When ordered Ta1.5Nb1.5Pt (R32) is calculated with HSE (remark: doubtful: it includes the strain energy of another functional's geometry), the formation energy per atom is -0.51 eV per atom. We ran HSEsol on a (001) slab of Pb8Te (I4/mmm) (d_slab = 7.5 Å) and found that its calculated band gap is 0.00 eV. When V_{Ga}⁰ (site 2 of 3) in AlGa3In2Sb6 (Pm) (24-site supercell, all Δμ = 0 relative to the elemental phases) is calculated with r²SCAN+SOC (remark: doubtful: it includes the strain energy of another functional's geometry), the formation energy E_f is 2.39 eV. We ran GGA-PBEsol on AlZnBaSi2 (I-4m2) (remark: without LO-TO splitting) and found that its maximum zone-center phonon frequency (no LO-TO splitting) is 328 1/cm. We ran HSE on a (100) slab of In2CuAgTe4 (I-42m) (d_slab = 6.3 Å) and found that its electron affinity χ is 4.28 eV. We ran GGA-PBEsol on Hf7SrC8 (Fmmm) (dopants close together) and found that its DOS within ~0.4 eV of EF is 0.294 states/eV per atom. We ran SG4 on a 2D slab of LuHCl and found that its vacuum work function is 3.16 eV. We ran HSE06+D3 on ordered Hf0.5Zr0.5S0.5Se1.5 (Cm) and found that its mean interlayer spacing ⟨d⟩ is 6.272 Å. We ran DFT-LDA on V_{S}⁰ (next to 3 Sb and 3 Sr) in Sr3Sb2S4Te2 (R-3m) (33-site supercell, all Δμ = 0 relative to the elemental phases) (remark: doubtful: it includes the strain energy of another functional's geometry) and found that its formation energy E_f is 3.11 eV. We ran vdW-DF-cx on Ga3PdSr3 (P-1) and found that its DOS within ~0.4 eV of EF is 0.715 states/eV per atom. When Ga2AgAsS2 (F222) is calculated with r²SCAN, the bulk modulus K is 70 GPa. We ran optB88-vdW on a 2D slab of AsSe2 (C2/m) (3 ML) and found that its calculated smallest direct gap is 0.973 eV. We ran GGA-PBEsol on V_{Sb}⁰ (next to 1 Se and 5 Te) in Sb2SeTe2 (P-1) (30-site supercell, all Δμ = 0 relative to the elemental phases) (remark: doubtful: it includes the strain energy of another functional's geometry) and found that its formation energy E_f is 1.82 eV. When a (100) slab of SnCoY (Pnma) (d_slab = 3.6 Å) is calculated with r²SCAN+rVV10 (remark: doubtful: the gap is so narrow that the bands may be crossed or inverted), the calculated smallest direct gap is 0.346 eV. When BiSrAsS6 (P312) is calculated with HSE, the formation energy per atom is -0.26 eV per atom. When Ru substituting for Fe in L12 Fe3Ga (Pm-3m) (1 in 24) is calculated with r²SCAN, the DOS within ~0.4 eV of EF is 0.449 states/eV per atom, the spin polarization around the Fermi energy is -47.44 %, the net spin magnetic moment per cell is 57.88 Bohr magnetons and the largest local spin magnetic moment μ_spin is 2.673 Bohr magnetons.